First-principles data

We ran hybrid DFT (HSE06) on Cd5ZnSe2Te4 (space group P3m1) and found that its formation energy is -0.64 eV/atom. We ran MS0 on monoclinic Sr$_2$YAgSe$_4$ (space group P2/m, monoclinic) and found that its volume per atom is 27.6 Å³ per atom. When orthorhombic Ti$_2$AuB$_2$ (space group Cmmm, orthorhombic) is calculated with DFT (PBEsol), the volume per atom is 11.5 Å³ per atom. When tetragonal BeZnGe$_2$N$_4$ (space group I$\bar{4}$, tetragonal) (at 1.5 GPa) is calculated with BEEF-vdW, the volume per atom is 10.5 Å³ per atom. We ran hybrid DFT (HSE06) on orthorhombic HfSn$_2$ (space group Cmcm, orthorhombic) and found that its formation energy is -0.25 eV/atom. When rhombohedral MgHfO$_3$ (space group R3c, rhombohedral) is calculated with DFT (r2SCAN), the volume per atom is 11.2 Å³ per atom. We ran HISS on rhombohedral SrMgS$_2$O$_8$ (space group R$\bar{3}$, rhombohedral) (-1.5% biaxial strain in the (0001) plane) and found that its theoretical minimum direct band gap is 9.589 eV, its strain energy is 2.250 meV/atom and its mean in-plane stress (negative in compression) is -2.083 GPa. When rhombohedral Pb$_3$SnS$_4$ (space group R$\bar{3}$m, rhombohedral) is calculated with hybrid DFT (HSE06), the theoretical VBM–CBM gap is 0.53 eV. We ran hybrid DFT (HSE06) on orthorhombic Na$_2$MgCl$_4$ (space group Cmmm, orthorhombic) and found that its theoretical VBM–CBM gap is 6.67 eV. We ran HISS on trigonal In$_3$Ga$_5$Se$_5$S$_3$ (space group P3m1, trigonal) (at 3 GPa) and found that its theoretical minimum direct band gap is 2.055 eV. We ran TASK on tetragonal In$_4$AlN$_5$ (space group I$\bar{4}$m2, tetragonal) and found that its electron band mass is 0.11 m0. We ran SCAN on rhombohedral Ca$_2$AsPS$_6$ (space group R3, rhombohedral) and found that its electron band mass is 0.86 m0.